Formula; Symmetry; System; Functional; ΔE_f [eV]
monoclinic K2TaNbO6; Pm; neutral missing O atom (v_{O}) (site 1 of 5), pure-element reservoirs, 30-atom supercell; DFT (PBEsol); 5.77